First-principles data

Task: estimate the DFT-PBEsol result for SrMg3Ag2 (P6/mmm).
Answer: heat of formation -0.20 eV atom⁻¹

Task: estimate the AM05 result for AlB2-type B₂W.
Answer: DOS within ~0.4 eV of EF 0.444 states/eV per atom

Q: What does DFT-PBEsol give for Hf4RuRh3 (Amm2)?
A: The heat of formation is -0.82 eV atom⁻¹.

Q: What does DFT-PBEsol give for the V-Ni compound VNi₃ (Pmmn, orthorhombic)?
A: The DOS within ~0.4 eV of EF is 0.870 states/eV per atom.

Task: estimate the DFT-r2SCAN result for zirconium iridium tin silicide (Zr₂Ir₄SnSi) (Amm2, orthorhombic) (superlattice period 1 + 1).
Answer: ρ_calc 13.44 g/cm3, mean nearest-neighbour distance 2.613 angstrom, a 7.249 angstrom, lattice parameter b 3.437 angstrom, lattice constant c 10.89 angstrom and average nearest-neighbor distance around Si (CN = 9) 2.678 angstrom

Q: What does PET-OMat-S (machine-learned potential) give for the Co-Pd-Ni compound Co₂PdNi₃ (P3m1, trigonal)?
A: The heat of formation is 0.07 eV atom⁻¹.

Task: estimate the PET-OMAD-S (machine-learned potential) result for AsBiInP (P3m1, trigonal) (superlattice period 3 + 3).
Answer: bulk modulus B0 69 GPa

Task: estimate the LAK result for the Hf-Fe-Ir-Al compound HfFeIrAl (F-43m, cubic) (remark: doubtful: it includes the strain energy of another functional's geometry).
Answer: heat of formation -0.68 eV atom⁻¹

Task: estimate the DFT-HSE06 result for Nb2Al3Pt3 (Pmmn) (2 + 2 superlattice).
Answer: average volume per atom 15.6 Å3/atom

Task: estimate the DFT-HSE06 result for V2CoNiSi2 (P-3m1) (2 + 2 superlattice) (remark: doubtful: it includes the strain energy of another functional's geometry).
Answer: heat of formation -0.45 eV atom⁻¹

Task: estimate the N12-SX result for a sheet of Sc2Se3 (two layers, parallel, Se over Sc).
Answer: conduction band minimum below the vacuum level 4.58 eV

Q: What does DFT-HSE06 give for AsCa₂PPbSn (P4mm, tetragonal) (superlattice period 1 + 1)?
A: The bulk modulus B0 is 45 GPa.